{"compound": "BLaNNi", "space_group": "P4/nmm", "system": "+1.6% (110) biaxial strain", "lab value": "unstrained BLaNNi (P4/nmm): band gap = 0 eV (a metal, no gap)", "method": "r2SCAN", "calculated E_g [eV]": 0.00}
{"compound": "Sb₂Se₂Te", "space_group": "R3̄m", "system": "-1% (0001) biaxial strain", "method": "HSE06", "calculated E_g [eV]": 0.44}
{"compound": "C₂TiV", "space_group": "R3̄m", "system": "+2% (112̄0) biaxial strain", "method": "PBE", "calculated E_g [eV]": 0.00}
{"compound": "Pb₄S₂SnTe₃", "space_group": "C2/m", "system": "+0.5% (001) biaxial strain", "method": "r2SCAN", "calculated E_g [eV]": 0.25}
{"compound": "C₂SiTi", "space_group": "P3m1", "system": "+4.5% [11̄00] uniaxial strain", "method": "HSEsol", "calculated E_g [eV]": 1.64}
{"compound": "cubic SrTiO3", "space_group": "Pm-3m", "system": "+2% uniaxial strain along [001], other dimensions held", "lab value": "unstrained SrTiO3 (Pm-3m): band gap = 3.2 eV (298 K)", "method": "GW (G0W0@PBEsol)", "calculated E_g [eV]": 3.17}
{"compound": "C₂SiSn", "space_group": "P4̄m2", "method": "GW (G0W0@PBE)", "calculated E_g [eV]": 1.69}
{"compound": "Bi₄GeSnTe₈", "system": "two-dimensional structure, uniaxial strain of +2% parallel to the shortest primitive vector", "method": "PBE", "calculated E_g [eV]": 0.46}
{"compound": "MoNb₂S₈W", "space_group": "Pmm2", "system": "at the lattice parameters of Nb₂WMoSe₈", "method": "rev-vdW-DF2", "calculated E_g [eV]": 0.00}
{"compound": "HfZr3S8", "system": "sheet", "method": "HSE06", "calculated E_g [eV]": 2.01}
{"compound": "GaN₈Sc₅Y₂", "space_group": "P4/mmm", "system": "+2% (001) biaxial strain", "method": "HSE06", "calculated E_g [eV]": 1.12}
{"compound": "O₆Si₂Sn", "space_group": "C2", "method": "GW (G0W0@PBE)", "calculated E_g [eV]": 5.94}
{"compound": "HfS₂Se₂V", "system": "two-dimensional structure, uniaxial strain of +1% parallel to the shortest primitive vector", "method": "PBE", "calculated E_g [eV]": 0.00}
{"compound": "GeSi₇", "space_group": "P4̄3m", "system": "+2.4% biaxial (001) strain at constant perpendicular cell length", "method": "GW (G0W0@PBE)", "calculated E_g [eV]": 0.80}
{"compound": "Al₂BiLaO₆", "space_group": "R32", "method": "HSE06@PBE", "calculated E_g [eV]": 3.96}
{"compound": "ε-tantalum(III) nitride", "space_group": "P6̄2m", "system": "+3% (0001) biaxial strain", "lab value": "unstrained TaN (ε, hexagonal, P-62m): band gap = 0 eV (a metal, no gap)", "method": "PBEsol", "calculated E_g [eV]": 0.00}
{"compound": "RbAu5", "space_group": "P6/mmm", "system": "on the lattice of BaAu5", "method": "revPBE", "calculated E_g [eV]": 0.00}
{"compound": "Mn2S3", "space_group": "R-3c", "method": "HSE06", "calculated E_g [eV]": 0.00}
{"compound": "zinc-blende ZnS", "space_group": "F4̄3m", "system": "+1.6% (001) biaxial strain", "lab value": "unstrained ZnS (sphalerite, F-43m): band gap = 3.67 eV", "method": "PBE", "calculated E_g [eV]": 2.09}
{"compound": "GaInN₄Sc₂", "space_group": "P2/m", "method": "r2SCAN", "calculated E_g [eV]": 2.05}
{"compound": "Cd₄O₈SiSn", "space_group": "F4̄3m", "method": "HSE06@PBE", "calculated E_g [eV]": 2.12}
{"compound": "Br₂MoN₂W", "space_group": "P6̄m2", "system": "pressurized to 20 GPa", "method": "LDA", "calculated E_g [eV]": 0.00}
{"compound": "LuGaAl2O6", "space_group": "R3", "method": "HSE06@PBE", "calculated E_g [eV]": 5.75}
{"compound": "AlGaIn₂N₄", "space_group": "Pm", "method": "GW (G0W0@PBE)", "calculated E_g [eV]": 1.14}